Computed values

Crystal & Space group & Case & Theory & Remark & Result \\
\hline
rocksalt scandium mononitride & Fm3̄m & +3% equibiaxial strain in (001) & PET-OMat-S (machine-learned potential) & - & softest optical mode frequency at q = 0 (negative if unstable) 163.5 cm-1 \\
HgZnS2 & P3m1 & +3% uniaxial strain along [11-20], other dimensions held & SevenNet-l3i5 (machine-learned potential) & - & softest optical mode frequency at q = 0 (negative if unstable) 44.03 cm-1 \\
AlB₂N₂P & Cm & uniaxial strain ε = -1.5% along [001] & PBE+D3(BJ) & - & softest optical mode frequency at q = 0 (negative if unstable) 181.3 cm-1; mean electronic dielectric constant ε∞ 6.013; polarization-averaged long-wavelength refractive index 2.452 \\
HfIr₂ & Fd3̄m & - & LDA & - & softest optical mode frequency at q = 0 (negative if unstable) -91.82 cm-1 \\
WTi₂VO₈ & Pmmm & - & SevenNet-0 (machine-learned potential) & doubtful: it relaxed to a cell whose proportions differ from the given one's by over 8% & softest optical mode frequency at q = 0 (negative if unstable) -208.2 cm-1 \\
rutile nickel(II) fluoride & P4₂/mnm & +1.6% equibiaxial strain in (001) & PBEsol & - & softest optical mode frequency at q = 0 (negative if unstable) 81.85 cm-1 \\
ZrVN2 & P4/mmm & - & MACE-MPA-0 (machine-learned potential) & - & softest optical mode frequency at q = 0 (negative if unstable) 99.27 cm-1 \\
In2CS & P3m1 & -1% biaxial strain in the (0001) plane & PBEsol & - & softest optical mode frequency at q = 0 (negative if unstable) 63.72 cm-1 \\
TlVO₃ (thallium metavanadate) & Pbcm & - & PBEsol & - & softest optical mode frequency at q = 0 (negative if unstable) 22.26 cm-1 \\
Y₂ScBiO₆ & R3 & - & SevenNet-0 (machine-learned potential) & - & softest optical mode frequency at q = 0 (negative if unstable) 98.33 cm-1 \\
Ga₅P₃As₂ & R3m & - & PBE & - & softest optical mode frequency at q = 0 (negative if unstable) 47.39 cm-1 \\
spinel CdAl2O4 & Fd-3m & - & PBEsol & - & softest optical mode frequency at q = 0 (negative if unstable) 137.0 cm-1; mean electronic dielectric constant ε∞ 3.750; polarization-averaged long-wavelength refractive index 1.936; Δn (ne − no) 0.000 \\
MoSeTe & P6̄m2 & -3% equibiaxial strain in (0001) & rev-vdW-DF2 & - & softest optical mode frequency at q = 0 (negative if unstable) 26.44 cm-1 \\
Cu₂InAlO₄ & P3̄m1 & -2% equibiaxial strain in (101̄0) & PET-OMAD-S+D3(BJ) (machine-learned potential) & - & softest optical mode frequency at q = 0 (negative if unstable) 20.41 cm-1 \\
CaAl₂HfO₆ & R32 & - & MACE-MPA-0 (machine-learned potential) & - & softest optical mode frequency at q = 0 (negative if unstable) -208.4 cm-1 \\
In2Ga3AlP6 & Cm & - & PET-OMAD-S (machine-learned potential) & - & softest optical mode frequency at q = 0 (negative if unstable) -81.39 cm-1 \\